First-principles data

Calculations on the etch step (*NH)2(*O)SiF + H2O(g) → (*NH)2SiF(OH) + *OH (H2O breaking the Si-O back bond; NH in place of two of the site's O neighbours) on α-cristobalite SiO$_2$(101) at a single-silanol coverage of 4.9 groups/nm² (lateral cell size: 1.63 nm²) with r2SCAN+rVV10 yield a Si-O distance at the transition state (a bond that the reaction forms) of 1.77 Å, a O-H distance at the transition state (a bond that the reaction forms) of 1.30 Å, an oxygen–hydrogen separation in the transition state for the bond that breaks of 1.13 Å, a silicon–oxygen separation in the transition state for the bond that breaks of 2.07 Å and a lower bound for the imaginary wavenumber at the transition state of 776 1/cm.